r2SCAN run on trigonal NaInZrF6 (sodium indium zirconium fluoride) in #149 finished: static permittivity = 13
PET-OMAD-S (machine-learned potential) run on monoclinic scandium orthovanadate (ScVO4) in #13 finished: lowest optical phonon at the zone centre (negative if imaginary) = 97.19 cm⁻¹
r2SCAN run on tetragonal BeZn4Se5 (beryllium zinc selenide) in #82 finished: lowest optical phonon at the zone centre (negative if imaginary) = 82.95 cm⁻¹, lattice thermal conductivity across the c axis at 300 K = 13.66 W/(m K)
PBEsol run on rhombohedral Ga7P4N3 in #160 finished: volume = 16 Å³/atom
QSGW run on monoclinic cadmium metastannate (CdSnO3) in #11 finished: calculated band gap = 3.5 eV; vs lab value: CdSnO3 (perovskite): band gap 3.0 eV
LDA run on K2Pt3Te4 in Fmmm (remark: doubtful: it relaxed to a cell whose proportions differ from the given one's by over 8%) finished: energy of formation = -0.5 eV/atom
HSE06 run on monoclinic RbNaMgO2 (rubidium sodium magnesium oxide) in #15, +3% biaxial strain in the (001) plane, other dimensions held finished: calculated band gap = 3.9 eV
PBEsol run on tetragonal La-Ag-Mg-In compound LaAgMg3In2 in #115 finished: longitudinal speed of sound in a polycrystal = 4.215 km/s, transverse speed of sound in a polycrystal = 2.461 km/s, elastic Debye temperature = 280.2 K
WC run on hexagonal Ca-Al-Zn compound Ca3Al4Zn2 in #189 (remark: doubtful) finished: density of states within about 0.2 eV of the Fermi level = 0.473 states/eV per atom
SOGGA11 run on rhombohedral Ga7P6Sb in #160 (remark: doubtful: it includes the strain energy of another functional's geometry) finished: energy of formation = -0.3 eV/atom
PET-MAD-S 1.6+D3(BJ) (machine-learned potential) run on rhombohedral Li2AgBiBr6 (lithium silver bismuth bromide) in #146 finished: elastic constant C44 = 8.57 GPa, Poisson's ratio (Hill average) = 0.346, longitudinal speed of sound in a polycrystal = 2.752 km/s, transverse speed of sound in a polycrystal = 1.335 km/s, elastic Debye temperature = 149.7 K
WC run on orthorhombic Mg2CdSe2Te in #36 finished: energy of formation = -0.9 eV/atom
PET-OMat-S (machine-learned potential) run on tetragonal Mg-Ti-Cu compound Mg2TiCu in #139 finished: bulk modulus = 67 GPa
r2SCAN run on trigonal In4P2AsSb in #156, at 2 GPa finished: lattice constant a = 4.266 Å, lattice constant c = 14.09 Å, density = 5.367 g/cm³, mean distance to the nearest neighbour = 2.588 Å, shortest distance from Sb to its first shell of neighbours = 2.719 Å, longest distance from Sb to its first shell of neighbours = 2.798 Å
r2SCAN run on triclinic Zn3HgW2O8 (zinc mercury tungsten oxide) in #1, +2.4% uniaxial strain along [001], other dimensions held finished: energy relative to the unstrained cell = 1.974 meV/atom, uniaxial stress, positive in tension = 1.831 GPa
HSE06 run on monoclinic AlB2N3 in #8, -1% biaxial strain in the (001) plane finished: calculated band gap = 4.0 eV
r2SCAN run on hexagonal Hf-Ni-Al compound HfNi6Al in #187 finished: density of states within about 0.2 eV of the Fermi level = 0.932 states/eV per atom
r2SCAN run on tetragonal Ru-Co-Ga compound RuCo2Ga3 in #123 finished: bulk modulus = 207 GPa
HSE06 run on Mg2Hg2STe3 in Pmm2 finished: energy of formation = -0.7 eV/atom
MACE-MPA-0 (machine-learned potential) run on tetragonal RuPdGe2 (ruthenium palladium germanide) in #123 finished: shear modulus (Hill average) = 16.13 GPa, Young's modulus (Hill average) = 46.74 GPa, elastic constant C11 = 229.8 GPa, elastic constant C12 = 120.5 GPa, elastic constant C13 = 143.1 GPa, elastic constant C33 = 149.9 GPa
PBEsol run on tetragonal Hf-Zn-In compound Hf3Zn2In in #123, +1% uniaxial strain along [001] finished: volume = 19 Å³/atom
HSE06 run on Ag2CuAsO4 in I-4 finished: calculated smallest direct gap = 0.192 eV
LDA run on triclinic Hf3ZrO8 (hafnium zirconium oxide) in #1 finished: mean electron mass = 1.39 m_e
PET-MAD-S 1.6 (machine-learned potential) run on triclinic AgSbAsF12 in #1 (remark: doubtful: it includes the strain energy of another functional's geometry) finished: energy of formation = -2.1 eV/atom
r2SCAN run on titania(B) in #12 finished: bulk modulus = 200 GPa; vs lab value: TiO2 (rutile, P42/mnm): bulk modulus 211.5 GPa (adiabatic)
PBEsol run on cubic Zr3MnO (zirconium manganese oxide) in #221, -1% uniaxial strain along [110] finished: volume = 17 Å³/atom
r2SCAN-L run on trigonal PtSi4C4Sn in #156 finished: energy of formation = 0.0 eV/atom
PBEsol run on rhombohedral Mg-La-Cd compound MgLaCd2 in #166, on the lattice of MgLaAg2 finished: resistivity times mean free path, ρλ (along c) = 11.97 10⁻¹⁶ Ω m²
PET-OMAD-S (machine-learned potential) run on orthorhombic zirconium monogermanide (ZrGe) in #63, +3% biaxial strain in the (001) plane, other dimensions held finished: energy relative to the unstrained cell = 26.95 meV/atom, mean in-plane stress, positive in tension = 7.306 GPa
HSE12 run on trigonal Tb-Y-Au-Zn compound TbY2AuZn2 in #164 finished: net moment = 1.1 μB/atom
optB88-vdW run on orthorhombic Zr-Nb-Ir compound Zr3Nb3Ir2 in #25 finished: density of states within about 0.2 eV of the Fermi level = 0.866 states/eV per atom
PBEsol run on tetragonal RbCdP (rubidium cadmium phosphide) in #129 finished: hole mass (harmonic mean over directions) = 0.463 m_e, shear modulus (Hill average) = 17.37 GPa, Young's modulus (Hill average) = 43.17 GPa, elastic constant C11 = 69.21 GPa, elastic constant C12 = 13.96 GPa